* O vacancy with added NH near the interface of amorphous HfO2 on amorphous SiO2, 1.2 Å into the a-HfO2 from interface 1: DFT-HSE06 (remark: one site in one model; a metastable level; the passivant doesn't stay bonded at the defect; the defect moves or rebonds away from this site; includes a wider rearrangement of the stack; an unsure charge correction; this method missed its lab check) Fermi level above the amorphous HfO2 VBM at which charge states +4 and +3 have equal formation energy 1.98 eV
* H_i point defect near the interface of a-HfO2 on a-Al2O3, amorphous Al2O3 layer, 1.0 Å away from interface 1, bonded to 1 oxygen when the charge is +1, and to 1 aluminum and 1 hafnium when it is -1: DFT-r2SCAN (remark: one site in one model; the same calculation in HSE06 missed its lab check) Fermi level above the amorphous HfO2 VBM at which charge states +1 and -1 have equal formation energy 2.89 eV